Calculated properties

* HfZrSi3Ge [Cm]: DFT (r2SCAN) theoretical band gap 0.00 eV
* Sb [P6₃/mmc]: DFT-PBE theoretical band gap 0.00 eV; vs expt.: Sb (amorphous): band gap 0.1 eV
* KNaZn₂F₆ [Fm3̄m]: DFT (LDA) theoretical band gap 3.27 eV
* CdLiBi [P4/nmm]: rev-vdW-DF2 theoretical band gap 0.00 eV
* GeS₂ [P4₂/nmc]: B3LYP theoretical band gap 2.51 eV; vs expt.: GeS2 (amorphous): optical gap 3.2 eV (298 K, approximate)
* Sn₂S₃Se [Pm], (100) biaxial strain, ε = +3%: r2SCAN+rVV10 theoretical band gap 1.18 eV
* ZrNF [F-43m]: DFT-PBE theoretical band gap 3.18 eV
* CoAg2 [P-3m1]: revPBE (remark: not the ground state) theoretical band gap 0.00 eV
* LiPb2O6I [Fm-3m], -1.5% biaxial strain in the (111) plane: HSE06@PBE theoretical band gap 4.01 eV
* GaP [F4̄3m], keeping the GaAs lattice: HSE06@PBE theoretical band gap 1.64 eV; vs expt.: unstrained GaP (sphalerite, F-43m): band gap 2.24 eV (298 K)
* ZrTi₂N₃ [C2/m], (010) biaxial strain, ε = -2.4%: DFT (r2SCAN) theoretical band gap 0.00 eV
* Sr2InPO6 [P4/mmm]: DFT-PBEsol (remark: doubtful: the gap is so narrow that the bands may be crossed or inverted) theoretical band gap 0.11 eV